{"compound": "PtNi2Cu2Al5", "space_group": "P4mm", "method": "LDA", "theoretical band gap [eV]": 0.00}
{"compound": "As2SeSBr2", "space_group": "Pm", "method": "GGA-PBEsol", "theoretical E_g^dir [eV]": 1.184}
{"compound": "tetragonal platinum monosulfide", "system": "+1.5% biaxial strain in the (001) plane, other dimensions held", "method": "GGA-PBEsol", "strain energy per atom [meV per atom]": 6.104, "average in-plane stress (tensile positive) [GPa]": 3.946}
{"compound": "Ba3SeO6", "space_group": "R-3", "method": "GGA-PBEsol", "lowest q = 0 optical phonon frequency ν_opt (minus sign if imaginary) [1/cm]": 60.75}
{"compound": "SnS (tin(II) sulfide)", "space_group": "Pmn2_1", "method": "rev-vdW-DF2", "density ρ [g/cc]": 5.027, "mean NN distance [angstrom]": 2.765, "lattice constant a [angstrom]": 4.119, "lattice constant b [angstrom]": 5.868, "c-axis lattice parameter [angstrom]": 4.121, "d_min(Sn–any atom) [angstrom]": 2.765, "observed": "SnS (Pnma): density 5.08 g/cm³ (288 to 298 K)"}
{"compound": "TaLaMg2O6", "space_group": "R-3", "system": "at 7.5 GPa", "method": "HSE06", "theoretical band gap [eV]": 5.98}
{"compound": "Ge2W", "space_group": "I4/mmm", "method": "GGA-PBEsol", "ΔE_f [eV atom⁻¹]": -0.03}
{"compound": "TaMnSe5", "space_group": "P21/m", "system": "-0.75% uniaxial strain along [010]", "method": "rVV10", "remark": "not the ground state", "mean density of states in a window of roughly ±0.4 eV centred on E_F [states/eV per atom]": 0.409, "degree of spin polarisation around E_F [%]": 20.59, "highest spin moment of any atom [μ_B]": 3.413, "strain energy per atom [meV per atom]": 0.454, "σ_uniaxial (tensile > 0) [GPa]": -0.812}
{"compound": "ordered GeS0.5Te0.5", "space_group": "R3m", "system": "+0.75% biaxial strain in the (0001) plane", "method": "GGA-PBEsol", "remark": "without LO-TO splitting", "highest phonon wavenumber at q = 0 (without LO–TO splitting) [1/cm]": 203}
{"compound": "HfBe2", "space_group": "P6/mmm", "system": "+0.75% uniaxial strain along [11-20]", "method": "PET-MAD-S 1.6 (machine-learned potential)", "volume [A^3/atom]": 13.2}
{"compound": "Bi5SbS4Te5", "space_group": "P3m1", "method": "HSE06+D3(BJ)", "theoretical band gap [eV]": 0.59}
{"compound": "ordered TiCl1.5Br1.5", "space_group": "Amm2", "system": "+3% biaxial strain in the (010) plane", "method": "rSCAN", "median energy of optical transitions [eV]": 4.134}